| Compound | Case | Functional | min. Cl-Ru bond length (to surface) [Å] | d_max(Cl–Ru) to the surface [Å] | Perpendicular height above the outermost heavy atom of the adsorbate-free substrate [Å] |
|---|---|---|---|---|---|
| Ru(0001) fully covered with fcc-site H | Cl atom (bonded to 3 Ru of the surface) of adsorbed atomic Cl, θ = 0.99 nm⁻² | r2SCAN+rVV10 | 2.51 | 2.52 | 2.0 |